Computed values

According to MACE-MPA-0 (machine-learned potential), TiZrN2 in P4/mmm, #123 (biaxially strained by +2.4% in the (001) plane) has an energy relative to the unstrained cell of 19.88 meV/atom and a mean in-plane stress, positive in tension of 11.39 GPa. According to DFT (PBE), AlAsO4 in P3121 (+3% biaxial strain in the (0001) plane) has an energy relative to the unstrained cell of 4.293 meV/atom and a mean in-plane stress, positive in tension of 1.685 GPa. At the PET-OMat-S (machine-learned potential) level, CSiO4 in I4_1md, #109 (+2.4% strain along the [110] axis, no transverse cell relaxation) shows an energy relative to the unstrained cell of 3.252 meV/atom and a uniaxial stress, positive in tension of 4.346 GPa. At the DFT (r2SCAN) level, Sn3CuAu2 in Cm, #8 (biaxially strained by -3% in the (010) plane) (remark: doubtful) shows an energy relative to the unstrained cell of 16.14 meV/atom. According to DFT (PBEsol), Hg5CdS6 in Pm, #6 ((001) biaxial strain, ε_∥ = -2.25%, ε_⊥ = 0) (remark: doubtful: it includes the strain energy of another functional's geometry) has an energy relative to the unstrained cell of -4.554 meV/atom. At the PET-OMat-S (machine-learned potential) level, Mn2K2O3 in P2_1/c, #14 (biaxially strained by -2.25% in the (100) plane) shows an energy relative to the unstrained cell of 5.252 meV/atom and a mean in-plane stress, positive in tension of -1.921 GPa. According to DFT (LDA), BeMgO2 in P3m1, #156 (+1.5% [1-100] uniaxial strain) has an energy relative to the unstrained cell of 0.959 meV/atom and a uniaxial stress, positive in tension of 2.165 GPa. According to hybrid DFT (HSE06), Ga2Al2Sb3P in P3m1 (+1.5% biaxial strain in the (0001) plane) (remark: doubtful: it includes the strain energy of another functional's geometry) has an energy relative to the unstrained cell of 3.264 meV/atom. At the DFT (PBE) level, Ni8GeSi7 in Pm, #6 (+3.6% strain along the [001] axis, no transverse cell relaxation) (remark: doubtful) shows an energy relative to the unstrained cell of 11.17 meV/atom. According to vdW-DF-C09, In2SeS in P-6m2, #187 (biaxially strained by +2% in the (0001) plane) has an energy relative to the unstrained cell of 5.258 meV/atom and a mean in-plane stress, positive in tension of 1.481 GPa. According to PET-OMAD-S+D3(BJ) (machine-learned potential), Mo2SSe3 in P3m1 (+1% biaxial strain in the (0001) plane) has an energy relative to the unstrained cell of 2.817 meV/atom and a mean in-plane stress, positive in tension of 2.438 GPa. At the DFT (PBEsol) level, ZnCdMg6O8 in P4/mmm, #123 (-1% [001] uniaxial strain) shows an energy relative to the unstrained cell of 0.771 meV/atom and a uniaxial stress, positive in tension of -2.315 GPa. At the SevenNet-l3i5 (machine-learned potential) level, Zr3N2 in R-3c, #167 (biaxially strained by -1.5% in the (10-10) plane) shows an energy relative to the unstrained cell of 6.064 meV/atom and a mean in-plane stress, positive in tension of -4.464 GPa. At the DFT (PBE) level, NiCo3Si4 in R3, #146 (biaxially strained by +3% in the (0001) plane) (remark: doubtful) shows an energy relative to the unstrained cell of 22.64 meV/atom. At the MACE-MPA-0 (machine-learned potential) level, AuNi3 in Imm2, #44 (biaxially strained by +0.5% in the (010) plane) shows an energy relative to the unstrained cell of 0.642 meV/atom and a mean in-plane stress, positive in tension of 1.595 GPa. According to DFT (PBEsol), a 2D sheet of PtNiO4 (in-plane strain: +1%, biaxial) has an energy relative to the unstrained cell of 2.354 meV/atom and a mean in-plane stress, positive in tension of 1.711 N/m. According to DFT (r2SCAN), Sr2HfTiO6 in Amm2 (+1.2% uniaxial strain along [100]) has an energy relative to the unstrained cell of 1.570 meV/atom and a uniaxial stress, positive in tension of 3.334 GPa. At the MEAM (force field) level, alpha-Ti in P63/mmc (-0.5% biaxial strain in the (0001) plane) shows an energy relative to the unstrained cell of 0.580 meV/atom and a mean in-plane stress, positive in tension of -1.081 GPa. According to SevenNet-0 (machine-learned potential), Ni3CoGe2Si2 in P4mm, #99 (-1.6% [001] uniaxial strain) has an energy relative to the unstrained cell of 2.909 meV/atom and a uniaxial stress, positive in tension of -4.838 GPa. At the SevenNet-0+D3(BJ) (machine-learned potential) level, In6AlPAs6 in Cm (+1% biaxial strain in the (010) plane) shows an energy relative to the unstrained cell of 1.436 meV/atom and a mean in-plane stress, positive in tension of 0.847 GPa. According to CHGNet 0.3.0 (machine-learned potential), Ga4PtRhLi2 in R-3m, #166 (biaxially strained by +2% in the (0001) plane) has an energy relative to the unstrained cell of 2.786 meV/atom and a mean in-plane stress, positive in tension of 1.321 GPa. At the PET-OMat-S+D3(BJ) (machine-learned potential) level, MoWS3Se in P3m1, #156 (biaxially strained by +0.8% in the (0001) plane) shows an energy relative to the unstrained cell of 1.839 meV/atom and a mean in-plane stress, positive in tension of 2.007 GPa. According to PET-OMat-S (machine-learned potential), LaEuP2O8 in I-4m2 (+2% biaxial strain in the (110) plane) has an energy relative to the unstrained cell of 4.775 meV/atom and a mean in-plane stress, positive in tension of 2.738 GPa. At the MACE-MPA-0 (machine-learned potential) level, Ta2AsP in Imm2, #44 (biaxially strained by +1.6% in the (100) plane) shows an energy relative to the unstrained cell of 9.219 meV/atom and a mean in-plane stress, positive in tension of 5.446 GPa. According to SevenNet-l3i5 (machine-learned potential), rhombohedral perovskite CsGeCl3 (+1.5% strain along the [1-100] axis, no transverse cell relaxation) has an energy relative to the unstrained cell of 0.386 meV/atom and a uniaxial stress, positive in tension of 0.236 GPa. According to MACE-MPA-0 (machine-learned potential), ZnCoTe2 in R3m, #160 (+1.5% [1-100] uniaxial strain) has an energy relative to the unstrained cell of 0.794 meV/atom and a uniaxial stress, positive in tension of 0.653 GPa. At the DFT (PBE) level, Li3AsO4 in Pmn21 (+1.5% biaxial strain in the (001) plane) shows an energy relative to the unstrained cell of 1.758 meV/atom and a mean in-plane stress, positive in tension of 1.990 GPa. At the DFT (r2SCAN) level, B1 LiCl (biaxially strained by +3% in the (110) plane) shows an energy relative to the unstrained cell of 6.843 meV/atom and a mean in-plane stress, positive in tension of 2.086 GPa. According to PET-OMAD-S (machine-learned potential), willemite-II Si3N4 (-1.5% [001] uniaxial strain) has an energy relative to the unstrained cell of 1.601 meV/atom and a uniaxial stress, positive in tension of -3.576 GPa. At the DFT (PBE) level, Cd2Hg3Se2Te3 in Imm2 (+1.5% biaxial strain in the (001) plane) shows an energy relative to the unstrained cell of 1.768 meV/atom and a mean in-plane stress, positive in tension of 0.541 GPa. According to DFT (PBE), a sheet of CuI (+3% uniaxial strain in its plane, at right angles to a shortest lattice vector) has an energy relative to the unstrained cell of 2.741 meV/atom and a uniaxial stress, positive in tension of 0.755 N/m. According to SCC-DFTB (tight binding), open-framework Si (Si24) (biaxially strained by -1.5% in the (001) plane) has an energy relative to the unstrained cell of 6.290 meV/atom and a mean in-plane stress, positive in tension of -3.109 GPa.